Calculated properties

formula & space group & method & remark & result \\
\hline
Cu5Pd & No. 123 & r²SCAN+rVV10 & - & density of states within about 0.2 eV of the Fermi level 0.327 states/eV per atom \\
Mg2SnSi2O8 & No. 12 & DFT-HSE06 & - & mean distance from the Si site to its 6 nearest neighbours 1.813 Å \\
Li2AgTaSe2S2 & No. 42 & DFT-HSE06 & doubtful & hole mass (harmonic mean over directions) 1.101 m_e \\
ZnTiO3 & I4/mcm & rigid-ion Morse (force field) & - & volume 10.6 Å³ per atom \\